DFT results

At the r2SCAN on HSE06 geometries level, C on N's site next to Si on N's site in beta-Si3N4 [P63/m] (charge -1, spin 1/2, on the N site with 3 Si at a mean 1.73 Å and the N site with 3 Si at a mean 1.73 Å, about C1 symmetry, nucleus: C with 4 Si at 1.82 to 1.95 Å, part of the defect, 3.37 Å from the atom with the most spin) (remark: this charge is never the stable one) shows a N↑ − N↓ in the atom's Voronoi cell of 0.086 electrons.
At the HSE06 on r2SCAN geometries level, an O atom (bonded to 1 In, 1 Ga and 1 Zn; 3.38 Å from the defect) at interstitial H (charge -1; as a hydroxyl; nearest metals In at 2.5 Å, Zn at 2.7 Å, Zn at 2.7 Å, In at 3.6 Å and Ga at 3.6 Å) in underdense amorphous InGaZnO4 of density 4.75 g/cm³ (remark: such values missed their lab check; a learned potential made the glass; metals trap two of the electrons, and in HSE06 such forms are almost never as stable as charge +1) shows a ¹⁷O C_Q of 6.10 MHz.
According to RPBE//r2SCAN+rVV10, the reaction O-SnMe3* + NH3 → O-SnMe2(NH2)* + CH4 (co-reactant's ligand exchange; following O-H* + SnMe4 → O-SnMe3* + CH4; the grafted Sn is bonded to one O of the surface) on α-cristobalite SiO2(101) slab with 4.9 single Si–OH groups per square nanometer of surface (cell area 1.63 nm²) (remark: not checked against measurements) has a pre-reaction adsorption energy (negative = energetically favorable) of -0.31 eV, a ΔE from infinitely separated reactants to infinitely separated products of -0.56 eV, a reaction energy from isolated reactants to adsorbed products (before desorption) of -0.50 eV and a volatile by-product desorption energy of -0.06 eV.
According to LAK on r2SCAN geometries, an O atom (bonded to 2 In, 1 Ga and 1 Zn; to 1 In, 1 Ga and 1 Zn without the defect; 3.48 Å from the defect) at interstitial H (charge +1; as a hydroxyl; nearest metals Ga at 2.2 Å, Zn at 2.4 Å, Zn at 2.6 Å, Ga at 2.9 Å and In at 2.9 Å) in amorphous In-Ga-Zn-O (In:Ga:Zn = 2:1:3) (remark: such values missed their lab check; a learned potential made the glass) has a ¹⁷O C_Q of -3.78 MHz.
At the spin-polarized r2SCAN+rVV10 on geometries relaxed without spin level, a shorted capacitor of polar (Pca21) Hf0.5Zr0.5O2 (001) on Ti-ended TiN(111) and under Al(111) (8 cation planes thick, ordered alloy, rock-salt TiN and fcc Al strained to fit the film, abrupt single-domain model, polarization counted from cubic fluorite, at the top electrode) (remark: the same calculation in r2SCAN+rVV10 missed its lab check; the top electrode is strained by up to 6.9%; an electrode reconstructed; includes any change in the interface's bonding) shows an n-type Schottky barrier for P away from the electrode relative to P toward it of -0.45 eV.
According to HISS, an O vacancy with added N near the interface of amorphous SiO2 on amorphous InGaZnO4 (model 2) (1.3 Å into the amorphous InGaZnO4 from interface 2) (remark: one site in one model; a lower structure may be missing; includes a wider rearrangement of the stack; an unsure charge correction; not checked against measurements) has a defect passivation energy, N2 molecule reference, mid-gap Fermi level of amorphous InGaZnO4 (negative = energy released) of 0.77 eV and a DFT reaction energy of NH3 passivation with 3/2 H2 by-product, EF at mid-gap in amorphous InGaZnO4 (negative values exothermic) of 1.99 eV.
At the ωB97M-V//ωB97X-D3(BJ) level, the homogeneous gas-phase protolytic reaction between Ta(CH3)3Cl2 and CH3OH producing Ta(CH3O)(CH3)2Cl2 and CH4 (remark: this method missed its lab check on activation energies) shows an enthalpy of the singlet transition state relative to the separated reactants at 298 K of 26.6 kJ/mol.
At the DFT (r2SCAN) level, a Ga atom (bonded to 5 O; 3.49 Å from the defect) at an O vacancy holding two H (charge +2; as one H on metal and a hydroxyl; the missing O was bonded to 2 Ga and 1 Zn; nearest metals Ga at 1.5 Å, Zn at 2.4 Å, Ga at 2.5 Å, Zn at 3.1 Å and Zn at 3.3 Å) in amorphous Ga-Zn mixed oxide with a molar Ga-to-Zn ratio of 1:1 (remark: such values missed their lab check; a learned potential made the glass) shows a ⁷¹Ga quadrupole coupling constant (C_Q) of 7.9 MHz and a quadrupolar asymmetry of 0.75.
At the DFT (r2SCAN) level, Au transport along the Σ11 (113)/[1-10] symmetric tilt grain boundary in face-centred cubic Ir (remark: this method missed its lab check) shows an Em(Au_Ir–V_Ir) along [1-10] of 1.70 eV and an Em(Au_Ir–V_Ir) along [33-2] of 2.67 eV.
At the PBEsol ΔSCF on r2SCAN geometries level, a C atom (bonded to 5 Ti at 2.02 to 2.09 Å and 1 Al at 2.07 Å; bonded to the added Al; 2.1 Å into the electrode from the electrode's outer plane) at Al on Ti's site (in the electrode's outer plane) in a stack of monoclinic-phase HfO2(001) capacitor with Ti3AlC(001) electrodes (remark: atoms' shifts narrowly missed their lab check; one small model of the interface; the stack's own moments are left out) shows a C 1s BE (vs. EF, calibrated to one measured line) of 282.37 eV, an EB(C 1s) − mean EB(C 1s, defect-free electrode interior) of 0.03 eV, a C 1s ΔBE (initial-state part, ref. mean BE inside the electrode without the defect) of 0.04 eV and a ΔEB(C 1s), final-state component, with zero at the mean line inside the electrode of the defect-free stack of -0.01 eV.
According to DFT (r2SCAN), cubic AlAs [F-43m, cubic] ((111)[11-2] shear superimposed on a constant hydrostatic tensile stress of 2 GPa, other stress components relaxed, stress and strain relative to the hydrostatic state) has a τ_true at shear strain γ = 42% of 7.26 GPa, a τ_true at shear strain γ = 45.5% of 7.30 GPa, a τ_true at shear strain γ = 49% of 7.18 GPa and a τ_true at shear strain γ = 52.5% of 6.75 GPa.
At the HISS level, the point defect Mg(Hf) in polar orthorhombic HfO2 [Pca2_1, orthorhombic] (spin-polarized, total moment 0 μB at charge state 0 and 1 μB at charge state -1) (remark: one charge is never the lowest (negative U)) shows a ΔQ in the one-dimensional configuration coordinate diagram (0/-1) of 5.88 amu^½ Å and a largest atom displacement on changing charge state, 0/-1 of 0.96 Å.
At the DFT (LDA) level, a CuInP2S6-type monolayer of CuBiP2Se6 in its polar form (the polar form is taken with its dipole pointing up, doped by two symmetric gates, carriers at 300 K, atoms held fixed) (remark: not checked against measurements; rough if the carriers fill a light pocket) shows an EF relative to the VBM (ps = 10×10¹³ cm⁻²) of -32 meV, an EF relative to the VBM (ps = 3×10¹³ cm⁻²) of 18 meV, an EF relative to the VBM (ps = 1×10¹³ cm⁻²) of 51 meV, a Fermi level position with respect to the CBM for 1×10¹³ electrons/cm² of 156 meV and a Fermi level position with respect to the CBM for 3×10¹³ electrons/cm² of 307 meV.
According to RPBE//rev-vdW-DF2, CH3NC(CH3)NCH2 adsorbed on Cu(111) (remark: the same calculation in rev-vdW-DF2 missed its lab check) has a binding energy to the surface (negative if bound) of -0.09 eV and a ΔEf (vs. CH4(g), NH3(g), H2(g)) of 6.69 eV.
According to rev-vdW-DF2, Br substituted for one Mo atom 4.6 Å beneath the Mo/Si-terminated tetragonal MoSi2(110) surface (bromine relaxes away from the ideal site) has a height of the bromine atom over the uppermost atoms of the pristine surface of -3.76 Å, a Br off-centering distance of 0.91 Å, a d_min(Br–Si) of 2.53 Å, a d_min(Br–Mo) of 2.68 Å, a Bader net atomic charge Q(Br) of -0.59 e and a maximum displacement of the host atoms of 0.80 Å.
According to DFT-PBEsol, a single Co adatom on Ta(110) with Pd in a quarter of its top layer (remark: not checked against measurements; functionals disagree on its spin; the added element's arrangement is assumed) has an activation energy for adatom hopping along the easiest direction of 0.805 eV and an exchange-mechanism migration barrier of the adatom at the surface of 0.671 eV.
According to r2SCAN+rVV10, a surface Si atom (bonded to 4 Co and 2 Si, and to P of the adsorbate; 1.5 Å below the adsorbate-free surface's top heavy atom) beside reacted PCl3 (split into P (on Co and Si), 2 × Cl (on Si) and Cl (on Co and Si)) on bare CoSi2(111), ending in a Si-Co-Si trilayer (coverage 0.91 per nm²) (remark: other products may be lower) has a minimum bond distance r_min(Si–Co) of 2.18 Å, a length of the longest silicon–cobalt bond of 2.32 Å, a Si–Si bond length of 2.51 Å and a distance from surface Si to the bonded P atom of the adsorbate of 2.49 Å.
At the PBE0-D4//rev-vdW-DF2 level, the sublimation 1/2 In2(C8H15N2)2(Me)4(s) → InC10H21N2(g) (C8H15N2 has SMILES CC(C)(C)N=C1CCC[N-]1) (molecular crystal, sp. gr. P21/c, Z(primitive) = 4, assumed isotypic with the Al analogue) (remark: the same calculation in rev-vdW-DF2 missed its lab check on differences between like compounds; the real compound may be bridged, and far less volatile) shows an E_sub (no ZPE or thermal corrections) of 100.2 kJ/mol and a latent heat of sublimation at 298 K, estimated by subtracting 2RT from the static energy of 95.2 kJ/mol.
According to DD-PBE0 on HSE06 geometries, the point defect Ir(Zr) in monoclinic ZrO2 [P2_1/c, monoclinic] (charge +1, spin 1, about C1 symmetry, nucleus: Ir with 6 O at 1.85 to 2.05 Å, part of the defect and with the most spin) (remark: the ground state is unsure) has a N↑ − N↓ in the atom's Voronoi cell of 1.242 electrons.
At the B2GP-PLYP-D3(BJ)//ωB97X-D3(BJ) level, the gas-phase dissociation IrCp(CO)(thf) → Ir(CO)(thf) + Cp (thf: tetrahydrofuran) (remark: not checked against measurements) shows a ΔE_diss(0 K) of 3.04 eV.
At the hybrid DFT (HSE06) level, interstitial H in amorphous In-Si-Zn oxide (In:Si:Zn = 3:1:2) (mean over sites, Fermi level at the conduction band minimum, against ½H2) (remark: a learned potential made the glass; not checked against measurements; some of its traps are shallow in r2SCAN, and may ionise in a larger cell) shows a formation energy of the defect in the -1 charge state of 0.43 eV.
According to rev-vdW-DF2 on r2SCAN+rVV10 geometries, one NH3 molecule in a-SiCN:H with 21 at.% H (modeled as Si46N32C26H28) (at one cell's bottleneck, in a ring of 10 Si, 6 C and 4 N atoms, centred 1.79 Å from the nearest atom of the undisturbed glass, closest contact H to N 1.85 Å) (remark: not checked against measurements; the glass is a bond-switching model; for the intact gas, which may also react with the glass; counted from a lower form of the glass) has a migration energy Em (deepest site to the peak of the lowest-barrier path across the glass) of 2.10 eV.
At the DD-RSH-CAM level, the point defect Zn(Si) in zircon (ZrSiO4) (remark: this charge state isn't settled) shows a nearest-neighbour Zn–O distance, charge state 0 of 1.82 Å, a Δr(Zn) from the lattice site, q = 0 of 0.09 Å, a nearest-neighbour Zn–O distance, charge state -1 of 1.83 Å, a Δr(Zn) from the lattice site, q = -1 of 0.22 Å, a nearest-neighbour Zn–O distance, charge state -2 of 1.87 Å and a Δr(Zn) from the lattice site, q = -2 of 0.00 Å.
At the B3LYP-D4/C-PCM level, the second transition state in the aqueous cleavage of the Ge-O bond of Ge(OH)3-OSiH3 (a cluster model of SiGe's oxide) by water (6 further explicit waters, in pure water, associative path; at this point: H transfer) shows a Ge(central)–O(leaving) bond length of 1.880 Å and an imaginary frequency magnitude of 555 cm-1.
According to PBEsol ΔSCF on r2SCAN geometries, the Hf(Al)-O(N) associate in wurtzite AlN [P6_3mc, hexagonal] (charge 0, atom: Al with 1 O at 1.79 Å and 3 N at 1.86 to 1.89 Å, 1.8 Å from the defect) (remark: such values missed their lab check, which had only other elements) has a binding-energy shift of the Al 2p photoemission peak from its position in the defect-free material of 0.27 eV.
At the HSE06 on r2SCAN geometries level, the gallium recoil atom in InGaAs2 (CuAu-ordered zinc blende, PKA bonded to 4 As, 144-atom supercell, 0 K, recoil along [0.32 -1 -0.62], 23° from the nearest bond direction, impact parameter 1.0 Å to the As atom 2.3 Å ahead, single trajectory at E_PKA = 24.8 eV) (remark: not checked against measurements) shows a total formation energy of the relaxed residual defects of 5.92 eV.
At the hybrid DFT (HSE06) level, a V_N–H pair near the Si3N4/GaN heterointerface on the polar faces (1.2 Å into amorphous Si3N4 from interface 1 (Ga face, (0001), of GaN)) (remark: one site in one model; not checked against measurements) shows an Eb(H) at constant q = +1 (vs. free H atom, Eb > 0 means bound) of 2.11 eV, an Eb(H) at constant q = 0 (vs. free H atom, Eb > 0 means bound) of 3.00 eV and an energy released on binding a free H atom with the Fermi level at the bottom of the GaN conduction band of 2.68 eV.
According to HSE06//r2SCAN+rVV10, the (11-20) face of 4H-SiC, initially bare, after adsorbing 3.7 HF per square nanometre (1.07 nm² supercell) (remark: r2SCAN+rVV10 missed its lab check on level shifts) has a surface-modification-induced change in vacuum level relative to the electrostatic potential at the slab center of 0.18 eV.
At the DD-PBE0 level, chlorine incorporated in place of oxygen in an amorphous Ga-Zn-O network (Ga-to-Zn ratio of 5 to 1) (O site originally coordinated by three Ga atoms at 1.79, 1.88 and 1.91 Å) (remark: a learned potential made the glass; not checked against measurements; one site in one model; the ion has left its site, so it's more like an interstitial near a neutral vacancy) shows a (+1/-1) thermodynamic transition level below the conduction band edge of 1.22 eV.
According to r2SCAN+rVV10, one Xe atom in non-crystalline TiSi2O6 (most stable location in one simulation box, center-to-nearest-atom distance in undisturbed glass: 3.15 Å, shortest contact: Xe···O 3.36 Å) (remark: not checked against measurements; a learned potential made the glass; bonds of the glass change) has a ΔE_sol (free gas → dissolved state, negative if exothermic) of -0.25 eV and an E_sol(with ZPE) − E_sol(without ZPE) of 0.01 eV.
According to harmonic transition-state theory on optB88-vdW//rev-vdW-DF2, the bond scission of adsorbed Al(C2H5)F that gives AlF* and C2H5* on the Al-terminated (100) surface of NiAl (remark: the same calculation in rev-vdW-DF2 missed its lab check on barriers) has a log10 of the forward rate coefficient in s⁻¹ at 200 °C of 7.7, a log10 of the forward rate coefficient in s⁻¹ at 300 °C of 8.5, a log10 of the forward rate coefficient in s⁻¹ at 400 °C of 9.1 and a log10(k_rev/s⁻¹) at 300 °C, per site at unit coverages of 5.0.
According to harmonic transition-state theory on rev-vdW-DF2, the surface reaction Hf(NH)Cl4(ads) → Hf(HCl)NCl3(ads) on HfN(100) with Hf/N termination (remark: this method missed its lab check on barriers; a lower path, on which other bonds change too, may exist; only an estimate, as no saddle converged) has a log10 of the forward rate coefficient in s⁻¹ at 200 °C of -23.7, a log10 of the forward rate coefficient in s⁻¹ at 300 °C of -17.0, a log10 of the forward rate coefficient in s⁻¹ at 400 °C of -12.2 and a log10 of the reverse rate constant in s⁻¹ at 300 °C of 1.9.